Calculated properties

HCO(ads) on Ru(0001) with an initial acetylacetonate coverage of 2.5 per nm², 1.59 nm² cell, acac: acetylacetonate | rev-vdW-DF2 (remark: an adsorbed state may be short-lived) | smallest bond length between C of the adsorbate and Ru of the surface 1.98 Å | smallest bond length between O of the adsorbate and Ru of the surface 2.17 Å | r(C–H) within the adsorbate 1.12 Å | r(C–O) within the adsorbate 1.28 Å